First-principles data

| Formula | Space group | System | Functional | Isotropic part of the ¹⁷O hyperfine tensor [MHz] | ¹⁷O anisotropic HFCC A_aniso (A∥ = A_iso + 2A_aniso) [MHz] | Oxygen-17 quadrupole coupling constant (QCC) [MHz] | EFG asymmetry parameter η | Local spin population from Voronoi analysis [electrons] | p contribution to the site's PAW-sphere spin magnetisation [electrons] |
|---|---|---|---|---|---|---|---|---|---|
| monoclinic HfO2 | P21/c | Ca on Hf's site next to W on Hf's site, charge -1, spin 1/2, about C1 symmetry, nucleus: O with 1 W at 1.94 Å and 2 Hf at 2.14 to 2.16 Å, 1.94 Å from the atom with the most spin | HSE06 hybrid DFT | 3.34 | -5.20 | -2.71 | 0.81 | 0.030 | 0.003 |